Simulation summary

Zr$_{3}$PdPtNiAl$_{3}$ (P$\bar{6}$, #174) was studied in HSE06 (remark: doubtful: it includes the strain energy of another functional's geometry), where its enthalpy of formation equals -0.95 eV/atom. Ta10CoIr (C2/m) was studied in PBEsol (remark: doubtful: it relaxed to a cell whose proportions differ from the given one's by over 8%), where its magnetic moment equals 0.05 Bohr magnetons per atom. Within PET-OMAD-S (machine-learned potential), Zr$_{8}$Au$_{4}$Zn$_{3}$Hg (Immm, #71) is found to have an enthalpy of formation of -0.41 eV/atom. The (100) surface of Au6Ag2Zn3 (C2/m) (9.2 Å film) was studied in HSE03 (remark: doubtful: it includes the strain energy of another functional's geometry), where its E$_{surf}$ equals 0.98 J/m2. Within optB88-vdW, the (100) surface of ZrTe2 (C2/m) (9.5 Å film) is found to have a workfunction of 4.73 eV. Within PBEsol, a neutral Co-on-Ti antisite (13-fold site) in Ti$_{5}$Co$_{2}$ (C2/c, #15) (28-atom cell, Co-rich) (remark: doubtful: it relaxed to a cell whose proportions differ from the given one's by over 8%) is found to have a defect formation enthalpy ΔH$_{f}$ of -0.19 eV. Within HSE06, a Cu atom occupying an Ir lattice site in IrNi$_{2}$Ge (P4/mmm, #123) (1 in 8) is found to have a density of states N(E) averaged over approximately E$_{F}$ ± 0.4 eV of 0.411 states/eV per atom. A neutral Ga vacancy (next to 6 Hf and 8 Pd) in HfPd3Ga2 (P-3m1) (36-atom cell) was studied in HSE06, where its density of states N(E) averaged over approximately E$_{F}$ ± 0.4 eV equals 0.349 states/eV per atom. Within PBEsol+DMFT, Cr substituting for Mn in CsLiMnTe2 (I-4m2) (1 in 5) (remark: not the ground state) is found to have a maximum PM-phase persistent d-shell moment of 4.779 μB and a largest instantaneous d-shell magnetic moment of 4.804 μB. Ta$_{5}$Pd (P4/mmm, #123) was studied in PBEsol, where its elastic constant C$_{33}$ equals 279.3 GPa, its elastic constant C$_{44}$ equals 72.67 GPa, its Voigt-Reuss-Hill Poisson ratio ν$_{VRH}$ equals 0.371, its longitudinal wave velocity of the polycrystalline aggregate equals 4.246 km/s, its speed of sound (shear waves, polycrystal) equals 1.920 km/s and its elastic-constant Debye temperature T$_{D}$ equals 249.9 K. Within rVV10, a neutral Mg vacancy (site 3 of 5) in Mg$_{14}$AgIn (P4/mmm, #123) (32-atom cell, from the pure elements) (remark: doubtful: it includes the strain energy of another functional's geometry) is found to have a defect formation enthalpy ΔH$_{f}$ of 0.63 eV. The (0 0 1) face of orthorhombic NiGe (Pnma, #62) (11.5 Å film) was studied in rev-vdW-DF2, where its calculated band gap equals 0.00 eV. Within PBEsol, ZrV2Ga4 (I4/mmm) is found to have an enthalpy of formation of -0.46 eV/atom. The (10$\bar{1}$0) face of Ti$_{2}$CoGa$_{3}$ (P6$_{3}$/mmc, #194) (4.3 Å film) was studied in LDA, where its workfunction equals 3.78 eV. Within PET-OMat-S (machine-learned potential), the (0 0 1) face of YNi$_{4}$Sb$_{2}$ (P4$_{2}$/mnm, #136) (10.0 Å film) is found to have an E$_{surf}$ of 1.29 J/m2. Within WC, the (1 1 0) face of LaCu$_{2}$F$_{6}$ (C2/m, #12) (7.4 Å film) is found to have an electron affinity (EA) of 5.41 eV. A (100)-oriented film of PtPdZn$_{4}$ (about 8 Å thick (on the ordered crystal's own axes)) was studied in HSE06, where its workfunction equals 3.75 eV. Within HSE06, YPt$_{5}$As (P4/mmm, #123) is found to have a density of states N(E) averaged over approximately E$_{F}$ ± 0.4 eV of 0.186 states/eV per atom. The (11-20) surface of KLuO2 (P63/mmc) (6.7 Å film) was studied in HISS+SOC (remark: doubtful: it includes the strain energy of another functional's geometry), where its E$_{surf}$ equals 1.12 J/m2. The (1 1 0) face of KSrRhH$_{6}$ (F$\bar{4}$3m, #216) (5.4 Å film) was studied in HSE06, where its vertical distance between the film's topmost and bottommost nuclei equals 4.674 Å and its closest atom–atom distance equals 1.640 Å. Within BEEF-vdW, the (11$\bar{2}$0) face of Au$_{5}$In$_{2}$Sb$_{2}$ (P$\bar{3}$m1, #164) (8.2 Å film) is found to have a calculated band gap of 0.00 eV. A neutral Rh vacancy (next to 12 Rh) in WRh$_{7}$ (Fm$\bar{3}$m, #225) (32-atom cell) was studied in r²SCAN-L, where its density of states N(E) averaged over approximately E$_{F}$ ± 0.4 eV equals 1.147 states/eV per atom. Within PBEsol, Mg$_{2}$LaZn$_{2}$Sn$_{2}$ (R$\bar{3}$m, #166) is found to have an enthalpy of formation of -0.32 eV/atom. A Mg atom occupying an Ag lattice site (site 1 of 2) in Pt$_{3}$Ag$_{4}$ (R3, #146) (1 in 16) was studied in HSE06, where its density of states N(E) averaged over approximately E$_{F}$ ± 0.4 eV equals 0.357 states/eV per atom. Within GW (G0W0@r²SCAN), CoAlCl$_{6}$ (C2, #5) is found to have a calculated min. direct gap of 3.943 eV. Within PBEsol, Ga6Al15Si2P19 (P1) (far pair) is found to have a calculated HOMO-LUMO gap of 0.000 eV. The (1 0 0) face of HfPtNiZn (I$\bar{4}$m2, #119) (5.9 Å film) was studied in HSE06, where its calculated band gap equals 0.00 eV. Fe4RhNi3 (Pmma) was studied in BEEF-vdW, where its density of states N(E) averaged over approximately E$_{F}$ ± 0.4 eV equals 0.965 states/eV per atom, its degree of spin polarisation around E$_{F}$ equals -48.55 % and its highest spin moment of any atom equals 2.744 μB. Within WC, a Sn atom occupying a Co lattice site (6-fold site) in Ti$_{4}$Co$_{7}$Ge$_{6}$ (Im$\bar{3}$m, #229) (1 in 14) (remark: doubtful) is found to have a net magnetic moment of the simulation cell (spin only) of 0.000 μB. Within r2SCAN, TaNb$_{3}$N$_{4}$O$_{4}$ (Cm, #8) is found to have a mean Ta–neighbor distance (6 nearest neighbors) of 2.071 Å and a mean Nb–neighbor distance (6 nearest neighbors) of 2.058 Å. The (11-20) surface of Pd2NiAu (R-3m) (6.9 Å film) was studied in PBEsol, where its workfunction equals 4.90 eV. Within PBEsol, MgZn$_{4}$Se$_{4}$Te (Imm2, #44) is found to have an enthalpy of formation of -0.71 eV/atom.